DFT results

Compound; Case; Functional; Remark; Result
a free-standing (011) film of 8 cation layers cut from polar orthorhombic (Pca21) HfO2; polar axis c, with 3 × (O added as a peroxide) on each face per 37 Å² cell; r2SCAN+rVV10; not checked against measurements; "cation Bader charge averaged over cation layer 1 (layer 1 at the positive polar face) 2.60 e; cation Bader charge averaged over cation layer 2 (layer 1 at the positive polar face) 2.65 e; cation Bader charge averaged over cation layer 3 (layer 1 at the positive polar face) 2.65 e; cation Bader charge averaged over cation layer 4 (layer 1 at the positive polar face) 2.66 e; cation Bader charge averaged over cation layer 5 (layer 1 at the positive polar face) 2.66 e; cation Bader charge averaged over cation layer 6 (layer 1 at the positive polar face) 2.66 e"
Pca2_1 ZrO2 (100) slab in vacuum (6 cation layers); c as the polar axis, 2 O removed from each side per 26 Å² cell, 2 F added for every O removed; r2SCAN+rVV10; not checked against measurements; "mean Bader charge of the cations in cation layer 1, counted inward from the surface and averaged over the two faces 2.77 e; mean Bader charge of the cations in cation layer 2, counted inward from the surface and averaged over the two faces 2.68 e; mean Bader charge of the cations in cation layer 3, counted inward from the surface and averaged over the two faces 2.68 e"
Pca2_1 Hf0.5Zr0.5O2 (111) slab in vacuum (5 cation layers); polarization along the c axis, alternating Hf/Zr layers, coverage of 6 H2O per 45 Å² on each surface; r2SCAN+rVV10; not checked against measurements; "cation Bader charge averaged over cation layer 1 (layer 1 at the positive polar face) 2.67 e; cation Bader charge averaged over cation layer 2 (layer 1 at the positive polar face) 2.67 e; cation Bader charge averaged over cation layer 3 (layer 1 at the positive polar face) 2.67 e; cation Bader charge averaged over cation layer 4 (layer 1 at the positive polar face) 2.67 e; cation Bader charge averaged over cation layer 5 (layer 1 at the positive polar face) 2.68 e"